Sc3S4 (C2/m, No. 12)
functional: r²SCAN
⟨V_Bader⟩(Sc): 10.2 Å³
⟨V_Bader⟩(S): 27.6 Å³

GeTa2Te4 (P2_1/c, No. 14)
functional: HSE06
calculated energy band gap: 0.1 eV

AgMnSbCl6 (P-31c, No. 163)
functional: r²SCAN+U+rVV10
distance to the convex hull: 36 meV/atom
density: 3.70 g/cc
formation enthalpy with spin-orbit coupling: -1.091 eV per atom

PrSn3 (Pm-3m)
functional: r²SCAN
ΔHf: -0.5 eV per atom
experiment: formation enthalpy = -55.94 kcal/mol (AuCu3 type, 298 K, DTA)

SrBi7Ti6O24 (P1)
functional: r²SCAN
spin splitting between the valence band edges: 0.08 eV
E_CBM(opposite spin) − E_CBM: 2.45 eV

CuZn2Ta2O8 (C2/c, No. 15)
functional: r²SCAN
total magnetic moment per atom: 0.1 μB per atom

BaZnAm2O5 (I4/mcm, No. 140)
functional: HSE06
calculated min. direct gap: 2.60 eV

SrAg3Ga3 (R-3m, No. 166)
functional: r²SCAN
L* value: 87
a* value: -1
color parameter b*: 2
C*ab: 2

Sr4AsSe2Cl (I4/mmm, No. 139)
functional: r²SCAN+rVV10
effective mass of electrons: 0.40 mₑ

Zr6CON2 (R3, No. 146)
functional: r²SCAN
N(EF): 0.41 per eV per atom

Li2HfTeO6 (R3, No. 146)
functional: r²SCAN
K0: 139 GPa

ZrCoSn (P-62m, No. 189)
functional: r²SCAN
spectral reflectance R(λ) at 450 nm: 53 %
spectral reflectance R(λ) at 550 nm: 54 %
spectral reflectance R(λ) at 633 nm: 55 %
spectral reflectance R(λ) at 650 nm: 54 %

Cd2FePuO6 (R-3, No. 148)
functional: r²SCAN+U
distance to the convex hull: 78 meV/atom
density: 8.07 g/cc

CsPbI2Cl (P4/mmm, No. 123)
functional: r²SCAN+rVV10
average volume per atom: 45 A^3/atom

LaScIr2Ga2 (P-3m1, No. 164)
functional: r²SCAN
reflectance dip wavelength: 410 nm
dip reflectance: 45 %

Pd4Sb (Cmmm, No. 65)
functional: r²SCAN
⟨V_Bader⟩(Pd): 17.4 Å³
⟨V_Bader⟩(Sb): 17.7 Å³